DFT results

Ba2ZnN2 (space group I4/mmm), temperature: 600, bands: hse06, carriers: holes, doping: 19 | AMSET without the carriers' screening of phonons (r²SCAN's bands fitted to HSE06's, without spin-orbit coupling) | hole mobility at 600 K (AMSET): 4 cm²/(V s) | hole mobility μh at 600 K along the second-highest-mobility axis (AMSET): 5 cm²/(V s) | relative contribution of polar optical phonons to hole scattering in the pure crystal at 600 K: 97 % | polar optical phonon scattering rate of holes in the pure crystal at 600 K: 487.2 per ps | μp from AMSET at 600 K and 10¹⁹ holes/cm³: 3 cm²/(V s) | AMSET-predicted p-type electrical conductivity at a carrier density of 10¹⁹ cm⁻³ and T = 600 K: 6 S/cm
BaCdSnP2 (space group R-3m), temperature: 600, bands: hse06, carriers: holes, doping: 19 | AMSET without the carriers' screening of phonons (r²SCAN's bands fitted to HSE06's, with spin-orbit coupling) | hole mobility at 600 K (AMSET): 23 cm²/(V s) | hole mobility μh at 600 K along the second-highest-mobility axis (AMSET): 27 cm²/(V s) | relative contribution of polar optical phonons to hole scattering in the pure crystal at 600 K: 92 % | polar optical phonon scattering rate of holes in the pure crystal at 600 K: 107.2 per ps | μp from AMSET at 600 K and 10¹⁹ holes/cm³: 21 cm²/(V s) | AMSET-predicted p-type electrical conductivity at a carrier density of 10¹⁹ cm⁻³ and T = 600 K: 34 S/cm
CuMgInTe3 (space group Cm) | AMSET without the carriers' screening of phonons (r²SCAN's bands fitted to HSE06's, with spin-orbit coupling) | hole mobility at 600 K (AMSET): 33 cm²/(V s) | AMSET-calculated p-type power factor maximized over carrier concentration at 600 K: 17.4 μW/(cm K²) | AMSET-predicted Seebeck coefficient α at nh = 10¹⁹ cm⁻³ and T = 600 K: 376 μV/K | figure of merit zT at 600 K and optimal hole doping, using an assumed value of κl: 0.59 | hole mobility μh at 600 K along the second-highest-mobility axis (AMSET): 29 cm²/(V s) | polar optical phonon scattering rate of holes in the pure crystal at 600 K: 86.2 per ps
Cu4WO5 (space group I-4), temperature: 600, bands: hse06, carriers: holes, doping: 19 | AMSET without the carriers' screening of phonons (r²SCAN's bands fitted to HSE06's, with spin-orbit coupling) | hole mobility at 600 K (AMSET): 4 cm²/(V s) | hole mobility μh at 600 K along the second-highest-mobility axis (AMSET): 1 cm²/(V s) | relative contribution of polar optical phonons to hole scattering in the pure crystal at 600 K: 89 % | polar optical phonon scattering rate of holes in the pure crystal at 600 K: 236.4 per ps | μp from AMSET at 600 K and 10¹⁹ holes/cm³: 4 cm²/(V s) | AMSET-predicted p-type electrical conductivity at a carrier density of 10¹⁹ cm⁻³ and T = 600 K: 6 S/cm
Tl2CaTe2 (space group R-3m), temperature: 600, bands: hse06, carriers: holes, doping: 19 | AMSET without the carriers' screening of phonons (r²SCAN's bands fitted to HSE06's, with spin-orbit coupling) | hole mobility at 600 K (AMSET): 41 cm²/(V s) | hole mobility μh at 600 K along the second-highest-mobility axis (AMSET): 44 cm²/(V s) | relative contribution of polar optical phonons to hole scattering in the pure crystal at 600 K: 99 % | polar optical phonon scattering rate of holes in the pure crystal at 600 K: 153.4 per ps | μp from AMSET at 600 K and 10¹⁹ holes/cm³: 38 cm²/(V s) | AMSET-predicted p-type electrical conductivity at a carrier density of 10¹⁹ cm⁻³ and T = 600 K: 61 S/cm
2H-MoTe2 (space group P63/mmc), temperature: 600, bands: hse06, carriers: holes, doping: 19 | AMSET without the carriers' screening of phonons (r²SCAN's bands fitted to HSE06's, with spin-orbit coupling) | hole mobility at 600 K (AMSET): 89 cm²/(V s) | hole mobility μh at 600 K along the second-highest-mobility axis (AMSET): 122 cm²/(V s) | relative contribution of polar optical phonons to hole scattering in the pure crystal at 600 K: 88 % | polar optical phonon scattering rate of holes in the pure crystal at 600 K: 16.0 per ps | μp from AMSET at 600 K and 10¹⁹ holes/cm³: 52 cm²/(V s) | AMSET-predicted p-type electrical conductivity at a carrier density of 10¹⁹ cm⁻³ and T = 600 K: 84 S/cm
HgP2 (space group Pna2_1), temperature: 600, bands: hse06, carriers: holes, doping: 19 | AMSET without the carriers' screening of phonons (r²SCAN's bands fitted to HSE06's, with spin-orbit coupling) | hole mobility at 600 K (AMSET): 25 cm²/(V s) | hole mobility μh at 600 K along the second-highest-mobility axis (AMSET): 25 cm²/(V s) | relative contribution of polar optical phonons to hole scattering in the pure crystal at 600 K: 93 % | polar optical phonon scattering rate of holes in the pure crystal at 600 K: 102.6 per ps | μp from AMSET at 600 K and 10¹⁹ holes/cm³: 21 cm²/(V s) | AMSET-predicted p-type electrical conductivity at a carrier density of 10¹⁹ cm⁻³ and T = 600 K: 34 S/cm
AgAlGeSe4 (space group I-4), temperature: 600, bands: hse06, carriers: holes, doping: 19 | AMSET without the carriers' screening of phonons (r²SCAN's bands fitted to HSE06's, with spin-orbit coupling) | hole mobility at 600 K (AMSET): 4 cm²/(V s) | hole mobility μh at 600 K along the second-highest-mobility axis (AMSET): 4 cm²/(V s) | relative contribution of polar optical phonons to hole scattering in the pure crystal at 600 K: 90 % | polar optical phonon scattering rate of holes in the pure crystal at 600 K: 237.2 per ps | μp from AMSET at 600 K and 10¹⁹ holes/cm³: 3 cm²/(V s) | AMSET-predicted p-type electrical conductivity at a carrier density of 10¹⁹ cm⁻³ and T = 600 K: 5 S/cm
CdAlSbSe (space group R3m), temperature: 600, bands: hse06, carriers: holes, doping: 19 | AMSET without the carriers' screening of phonons (r²SCAN's bands fitted to HSE06's, with spin-orbit coupling) | hole mobility at 600 K (AMSET): 65 cm²/(V s) | hole mobility μh at 600 K along the second-highest-mobility axis (AMSET): 94 cm²/(V s) | relative contribution of polar optical phonons to hole scattering in the pure crystal at 600 K: 93 % | polar optical phonon scattering rate of holes in the pure crystal at 600 K: 69.3 per ps | μp from AMSET at 600 K and 10¹⁹ holes/cm³: 46 cm²/(V s) | AMSET-predicted p-type electrical conductivity at a carrier density of 10¹⁹ cm⁻³ and T = 600 K: 74 S/cm
LiMg2InSb4 (space group Pc), temperature: 600, bands: hse06, carriers: holes, doping: 19 | AMSET without the carriers' screening of phonons (r²SCAN's bands fitted to HSE06's, with spin-orbit coupling) | hole mobility at 600 K (AMSET): 36 cm²/(V s) | hole mobility μh at 600 K along the second-highest-mobility axis (AMSET): 34 cm²/(V s) | relative contribution of polar optical phonons to hole scattering in the pure crystal at 600 K: 96 % | polar optical phonon scattering rate of holes in the pure crystal at 600 K: 78.6 per ps | μp from AMSET at 600 K and 10¹⁹ holes/cm³: 32 cm²/(V s) | AMSET-predicted p-type electrical conductivity at a carrier density of 10¹⁹ cm⁻³ and T = 600 K: 51 S/cm
CaSn4Te5 (space group I4/m), temperature: 600, bands: hse06, carriers: holes, doping: 19 | AMSET without the carriers' screening of phonons (r²SCAN's bands fitted to HSE06's, with spin-orbit coupling) | hole mobility at 600 K (AMSET): 141 cm²/(V s) | hole mobility μh at 600 K along the second-highest-mobility axis (AMSET): 139 cm²/(V s) | relative contribution of polar optical phonons to hole scattering in the pure crystal at 600 K: 95 % | polar optical phonon scattering rate of holes in the pure crystal at 600 K: 65.6 per ps | μp from AMSET at 600 K and 10¹⁹ holes/cm³: 137 cm²/(V s) | AMSET-predicted p-type electrical conductivity at a carrier density of 10¹⁹ cm⁻³ and T = 600 K: 219 S/cm
ZnInON (space group Pca21) | AMSET without the carriers' screening of phonons (r²SCAN's bands fitted to HSE06's, with spin-orbit coupling) | hole mobility at 600 K (AMSET): 3 cm²/(V s) | AMSET-calculated p-type power factor maximized over carrier concentration at 600 K: 8.0 μW/(cm K²) | AMSET-predicted Seebeck coefficient α at nh = 10¹⁹ cm⁻³ and T = 600 K: 525 μV/K | figure of merit zT at 600 K and optimal hole doping, using an assumed value of κl: 0.38 | hole mobility μh at 600 K along the second-highest-mobility axis (AMSET): 4 cm²/(V s) | polar optical phonon scattering rate of holes in the pure crystal at 600 K: 206.2 per ps